DFT results

* Zr$_{2}$CoSb [No. 11]: optPBE-vdW density of electronic states g(E) within roughly 0.2 eV on either side of the Fermi level 0.816 states/eV per atom
* VTiSi$_{4}$ [No. 22], (001) plane strained biaxially by -3%: r²SCAN density of electronic states g(E) within roughly 0.2 eV on either side of the Fermi level 0.329 states/eV per atom, energy relative to the unstrained structure 30.48 meV atom⁻¹, average in-plane stress (σ$_{xx}$ + σ$_{yy}$)/2 (tensile > 0) -13.10 GPa
* TaPt$_{3}$ [No. 221]: WC density of electronic states g(E) within roughly 0.2 eV on either side of the Fermi level 1.294 states/eV per atom, Fermi-surface average of v$_{F}$ 2.513 10⁵ m/s
* MgSc$_{3}$O [No. 63]: PBEsol density of electronic states g(E) within roughly 0.2 eV on either side of the Fermi level 0.801 states/eV per atom, ΔE relative to Pm$\bar{3}$m 60.34 meV atom⁻¹
* HfN [P63/mmc], -1.5% uniaxial strain along [0001]: r²SCAN density of electronic states g(E) within roughly 0.2 eV on either side of the Fermi level 0.235 states/eV per atom, energy relative to the unstrained structure 4.481 meV atom⁻¹, uniaxial tensile stress (negative in compression) -8.502 GPa
* CrGa2S4 [P-3m1]: LDA density of electronic states g(E) within roughly 0.2 eV on either side of the Fermi level 0.562 states/eV per atom, spin polarization around the Fermi energy 47.60 %, largest atomic spin magnetic moment 2.951 μ_B
* Li$_{2}$Pt$_{2}$Ga [No. 71]: PBEsol density of electronic states g(E) within roughly 0.2 eV on either side of the Fermi level 0.233 states/eV per atom
* Mg$_{2}$Pt$_{3}$Si [No. 166]: HSE06 density of electronic states g(E) within roughly 0.2 eV on either side of the Fermi level 0.144 states/eV per atom
* Ta2W5 [R-3m]: r²SCAN density of electronic states g(E) within roughly 0.2 eV on either side of the Fermi level 0.360 states/eV per atom, G$_{Hill}$ 125.3 GPa, isotropic Young's modulus in the Voigt–Reuss–Hill (VRH) scheme 328.0 GPa, elastic stiffness c11 451.1 GPa, elastic stiffness c12 196.7 GPa, elastic stiffness c13 214.9 GPa
* Co$_{2}$Ga$_{2}$Ge [No. 164], (0001) plane strained biaxially by +2%: LDA density of electronic states g(E) within roughly 0.2 eV on either side of the Fermi level 0.714 states/eV per atom
* Pd$_{3}$Ga [No. 221]: r²SCAN density of electronic states g(E) within roughly 0.2 eV on either side of the Fermi level 0.830 states/eV per atom, Fermi-surface average of v$_{F}$ 3.471 10⁵ m/s, G$_{Hill}$ 46.10 GPa, isotropic Young's modulus in the Voigt–Reuss–Hill (VRH) scheme 127.3 GPa, elastic stiffness c11 209.6 GPa, elastic stiffness c12 162.7 GPa
* MoRu3Ni2 [Amm2], +1% uniaxial strain along [100]: r²SCAN density of electronic states g(E) within roughly 0.2 eV on either side of the Fermi level 1.011 states/eV per atom, energy relative to the unstrained structure 1.669 meV atom⁻¹, uniaxial tensile stress (negative in compression) 4.158 GPa
* SrScAg$_{2}$Ga$_{2}$ [No. 164]: r2SCAN+rVV10 density of electronic states g(E) within roughly 0.2 eV on either side of the Fermi level 0.461 states/eV per atom
* RuCo$_{4}$Al$_{5}$ [No. 65], (001) plane strained biaxially by -2.4%: PBEsol density of electronic states g(E) within roughly 0.2 eV on either side of the Fermi level 0.363 states/eV per atom, energy relative to the unstrained structure 16.40 meV atom⁻¹, average in-plane stress (σ$_{xx}$ + σ$_{yy}$)/2 (tensile > 0) -9.104 GPa
* Pt$_{4}$Cu$_{3}$ [No. 139]: PBEsol density of electronic states g(E) within roughly 0.2 eV on either side of the Fermi level 1.047 states/eV per atom, G$_{Hill}$ 75.56 GPa, isotropic Young's modulus in the Voigt–Reuss–Hill (VRH) scheme 204.6 GPa, elastic stiffness c11 371.3 GPa, elastic stiffness c12 154.4 GPa, elastic stiffness c13 202.7 GPa
* AgGaTe$_{2}$ (silver gallium telluride) [No. 156]: HSE06 density of electronic states g(E) within roughly 0.2 eV on either side of the Fermi level 0.264 states/eV per atom, Fermi-surface average of v$_{F}$ 4.566 10⁵ m/s